Computed values

Within HISS, Sc3GaO (Pm-3m) is found to have a calculated bandgap energy of 0.0 eV.
Ni2Cu7 (Immm) (on the lattice of Ag2Cu7) was studied in DFT-PBEsol, where its calculated bandgap energy equals 0.0 eV.
Within LAK, Ni3Ag3Sn2 (P4mm) (-3.6% biaxial strain in the (001) plane) is found to have a calculated bandgap energy of 0.0 eV.
Within OFR2, GaPd₈Ni₂ (C2/m) (AFM stacking of FM (110) layers) is found to have a calculated bandgap energy of 0.0 eV.
GAG garnet (using the Gd₃Ga₅O₁₂ cell parameters) was studied in DFT-r2SCAN, where its calculated bandgap energy equals 4.5 eV. As measured, unstrained Gd3Al5O12 (garnet, Ia-3d) has an optical gap of 5.87 eV (UV/vis absorption).
AlTiO₃ (R3m) was studied in DFT (LDA) (remark: doubtful: the gap is so narrow that the bands may be crossed or inverted), where its calculated bandgap energy equals 0.1 eV.
Cr2TiTa2C5 (R3m) was studied in WC, where its calculated bandgap energy equals 0.0 eV.
Within mBEEF, Cu3Au-type Cu₃Pd is found to have a calculated bandgap energy of 0.0 eV. In experiments on Cu3Pd (Fm-3m), the band gap is 0 eV (a metal, no gap).
TiLi₂Ag₂S₄ (I4̄2m) (-1% uniaxial deformation along [001]) was studied in PBE0, where its calculated bandgap energy equals 3.6 eV.
Within BLYP, ordered CdPbSe₀.₅Te₁.₅ (Amm2) is found to have a calculated bandgap energy of 0.4 eV.
Within rev-vdW-DF2, CsVCl6 (C2/m) is found to have a calculated bandgap energy of 0.9 eV.
Within DFT-PBEsol, SrAg2SeTe (P3m1) (-1.5% biaxial strain in the (10-10) plane) is found to have a calculated bandgap energy of 0.3 eV.
Rb2ZnSnTe4 (I-42m) (-0.5% uniaxial strain along [001]) was studied in sX-LDA, where its calculated bandgap energy equals 1.3 eV.
SnCd₄Se₂Te₃ (R3̄m) was studied in WC, where its calculated bandgap energy equals 0.0 eV.
Within r2SCAN+D3(BJ), BiSnSe₃ (R3̄) (biaxially strained by +1.6% in the (0001) plane, cell otherwise fixed) is found to have a calculated bandgap energy of 0.2 eV.
Within DFT (LDA), D019 GaFe₃ (+2% uniaxial deformation along [0001]) is found to have a calculated bandgap energy of 0.0 eV.
Within HISS, NbSrS₃ (Pm3̄m) is found to have a calculated bandgap energy of 0.0 eV.
H₄Hg₂N₂BrCl (Pmm2) (biaxially strained by +2.4% in the (001) plane, cell otherwise fixed) was studied in M11-L, where its calculated bandgap energy equals 2.7 eV.
ScSiSe₃ (Cmc2₁) was studied in MS-B86bl, where its calculated bandgap energy equals 0.0 eV.
Within DFT-HSE06, HfSnO4 (P4/nmm) is found to have a calculated bandgap energy of 2.7 eV.
GaRu₄Ge₃ (R3) was studied in DFT-r2SCAN, where its calculated bandgap energy equals 0.0 eV.
Within DFT-HSE06, C14 Cr₂Ti (-2% (0001) biaxial strain) is found to have a calculated bandgap energy of 0.0 eV.
Within DFT-PBEsol, NiFe₂Mn (P4/mmm) (biaxially strained by +1.6% in the (001) plane, cell otherwise fixed) (remark: doubtful) is found to have a calculated bandgap energy of 0.0 eV.
Within DFT-HSE06, NbSr₄Sb₃O₁₄ (Cm) (+1% (001) biaxial strain) is found to have a calculated bandgap energy of 2.2 eV.
CoFeTa₁₀ (I4/mmm) was studied in DFT-r2SCAN, where its calculated bandgap energy equals 0.0 eV.
Cu₅Ni₂ (R3̄m) was studied in optPBE-vdW, where its calculated bandgap energy equals 0.0 eV.
Within v2-sregTM, Pt₃NbS₈ (P3̄m1) is found to have a calculated bandgap energy of 0.0 eV.
Fe₃MnC₄ (Pmm2) was studied in mBEEF, where its calculated bandgap energy equals 0.0 eV.
Ag₂RuO₂F₄ (C2/m) was studied in SOGGA11-X, where its calculated bandgap energy equals 3.7 eV.
Within DD-r2SCANH, BaSiSb₂O₈ (C2/m) is found to have a calculated bandgap energy of 5.2 eV.
Within HSEsol, SnNiCu₂O₄ (P2/m) (collinear uudd ordering) is found to have a calculated bandgap energy of 1.9 eV.
CuAu₄ (I4/mmm) was studied in vdW-DF3-opt1, where its calculated bandgap energy equals 0.0 eV.